Calculated properties

[DFT (PBE)] CSiO4 (P21): formation energy per atom = -1.8 eV atom⁻¹